| crystal | case | theory | remark | result |
|---|---|---|---|---|
| a-HfO₂ functionalized with OH at 6.7 groups/nm² | C atom (in a molecule with no bond to the surface; bonded to H, C and S; one of 2 alike) of intact adsorbed thiophene, adsorbate coverage of 0.84 per nm² | r²SCAN on r²SCAN+rVV10 geometries | one small patch, and a learned potential made the glass | net Bader charge of the carbon atom in the ground state -0.35 e; net Bader charge of the core-ionized carbon atom, core-hole charge included -1.28 e; adsorbate's uptake of Bader electrons in response to core ionisation (overstates the charge transfer) 0.11; spread of initial-state C 1s binding-energy shifts over like sites (maximum minus minimum) 0.11 eV |
| α-cristobalite SiO₂(101) terminated by 4.9 non-geminal single silanol groups per nm² | reaction O-Co(C5H5)* + N2H4 → O-Co(NHNH2)* + CpH (co-reactant's ligand exchange; following O-H* + CoCp2 → O-Co(C5H5)* + CpH; the grafted Co is bonded to one O and one OH of the surface), A = 1.63 nm² per surface cell | HSE06-D3(BJ)//r²SCAN+rVV10 | r2SCAN+rVV10 missed its lab check on barriers; a lower path may exist; a spin crossing wasn't calculated; its electronic state is in doubt; other bonds change too; the reference surface isn't in its lowest form | overall energy barrier including desorption (largest rise from any state to a later one) 2.06 eV |